DFT results

Within r²SCAN, neutral B at an interstitial site in Mg₁₂PdIn₃ (P4/mmm, No. 123) (periodic cell with 32 atoms) is found to have a largest shift of a host atom of 0.979 Å.
Within GGA-PBEsol, neutral Li at an interstitial site in Ag₃PtF₇ (Cm, No. 8) (periodic cell with 33 atoms) is found to have a largest shift of a host atom of 0.334 Å.